DFT results

rev-vdW-DF2 gives the band of the symmetric N-H stretch of NH2 bonded to Si (3 modes per cell) on amorphous Si3N4 with surface NH2 (4.3 nm⁻²) and NH (4.3 nm⁻²) (1.2 nm² cell) (remark: not checked against measurements; one small patch, and a learned potential made the glass) an IR intensity per cell from the dynamic dipole normal to the surface of 5.9 km/mol.